First-principles data

DD-r2SCAN predicts that Au_{i} in monoclinic HfO2 (total magnetic moment 1 μB for q = 0 and 0 μB for q = -1) (remark: one charge is never the lowest (negative U)) has a total mass-weighted distortion ΔQ (0/-1) of 9.83 amu^½ Å and a largest atomic displacement between the 0 and -1 charge states of 1.03 Å.